MgCdGe2BiAs3 (P1) / PET-OMat-S (machine-learned potential) / transverse sound velocity v_t of the polycrystalline aggregate: 1.957 km s⁻¹ / elastic Debye temperature θ_D: 214.0 K
Zn3Zr2TiN6 (P31m) / PET-OMat-S+D3(BJ) (machine-learned potential) / transverse sound velocity v_t of the polycrystalline aggregate: 3.352 km s⁻¹ / elastic Debye temperature θ_D: 492.9 K
Rb2AcLaSe4 (P2/m) / DFT (PBEsol) / transverse sound velocity v_t of the polycrystalline aggregate: 1.910 km s⁻¹ / elastic Debye temperature θ_D: 194.8 K
Tl2Ga3P3S3 (Pm) / DFT (PBEsol) / transverse sound velocity v_t of the polycrystalline aggregate: 1.879 km s⁻¹ / elastic Debye temperature θ_D: 219.2 K
CdZn2SSe2 (Cm) / DFT (PBEsol) / transverse sound velocity v_t of the polycrystalline aggregate: 2.173 km s⁻¹ / elastic Debye temperature θ_D: 255.2 K
Hg3PbS3Te (Pmn2_1) / DFT (PBEsol) / transverse sound velocity v_t of the polycrystalline aggregate: 1.035 km s⁻¹ / elastic Debye temperature θ_D: 115.8 K
Na4Ni3Pd3 (Cm) / PET-OMat-S (machine-learned potential) / transverse sound velocity v_t of the polycrystalline aggregate: 2.058 km s⁻¹ / elastic Debye temperature θ_D: 255.8 K
Y4AlGa3O12 (P-1) / DFT (PBEsol) / transverse sound velocity v_t of the polycrystalline aggregate: 3.934 km s⁻¹ / elastic Debye temperature θ_D: 592.6 K
InAlB2P4 (Pmm2) / DFT (LDA) / transverse sound velocity v_t of the polycrystalline aggregate: 4.282 km s⁻¹ / elastic Debye temperature θ_D: 559.0 K
Ga4AlP2As3 (R3m) / DFT (PBEsol) / transverse sound velocity v_t of the polycrystalline aggregate: 3.173 km s⁻¹ / elastic Debye temperature θ_D: 376.2 K
Hf4Al2Si3Ge (Cm) / PET-OMAD-S (machine-learned potential) / transverse sound velocity v_t of the polycrystalline aggregate: 2.804 km s⁻¹ / elastic Debye temperature θ_D: 363.5 K
TaTiRu10 (Imm2) / SevenNet-l3i5 (machine-learned potential) / transverse sound velocity v_t of the polycrystalline aggregate: 1.987 km s⁻¹ / elastic Debye temperature θ_D: 276.1 K
Sr3CuAg2As3 (R32) / PET-OMat-S (machine-learned potential) / transverse sound velocity v_t of the polycrystalline aggregate: 2.213 km s⁻¹ / elastic Debye temperature θ_D: 250.7 K
Na3AlAsP (C2/m) / DFT (PBEsol) / transverse sound velocity v_t of the polycrystalline aggregate: 2.427 km s⁻¹ / elastic Debye temperature θ_D: 282.2 K
Ta4As5P3 (P1) / DFT (r2SCAN) / transverse sound velocity v_t of the polycrystalline aggregate: 3.414 km s⁻¹ / elastic Debye temperature θ_D: 434.8 K
RhPt2Zn (Cmmm) / DFT (LDA) / transverse sound velocity v_t of the polycrystalline aggregate: 2.573 km s⁻¹ / elastic Debye temperature θ_D: 357.4 K
Mn3Fe2 (P4/mmm) / DFT (PBEsol) / transverse sound velocity v_t of the polycrystalline aggregate: 3.399 km s⁻¹ / elastic Debye temperature θ_D: 514.7 K
Ag2ZnSiS2TeSe (Cm) / MACE-MPA-0 (machine-learned potential) / transverse sound velocity v_t of the polycrystalline aggregate: 1.723 km s⁻¹ / elastic Debye temperature θ_D: 198.9 K
Ta2NbAu6 (R-3m) / PET-MAD-S 1.6 (machine-learned potential) / transverse sound velocity v_t of the polycrystalline aggregate: 1.914 km s⁻¹ / elastic Debye temperature θ_D: 248.2 K
MgScAlS4 (Imma) / DFT (PBEsol) / transverse sound velocity v_t of the polycrystalline aggregate: 3.673 km s⁻¹ / elastic Debye temperature θ_D: 452.9 K
K6PbGeSe6 (Cm) / DFT (PBEsol) / transverse sound velocity v_t of the polycrystalline aggregate: 1.563 km s⁻¹ / elastic Debye temperature θ_D: 162.4 K
BaCaH2O2At2 (Cm) / PET-MAD-S 1.6 (machine-learned potential) / transverse sound velocity v_t of the polycrystalline aggregate: 1.235 km s⁻¹ / elastic Debye temperature θ_D: 139.0 K
Ti6Cd2Cu (Fmmm) / DFT (PBEsol) / transverse sound velocity v_t of the polycrystalline aggregate: 2.541 km s⁻¹ / elastic Debye temperature θ_D: 332.2 K
BaSn2S3 (C2/c) / DFT (PBEsol) / transverse sound velocity v_t of the polycrystalline aggregate: 1.394 km s⁻¹ / elastic Debye temperature θ_D: 148.7 K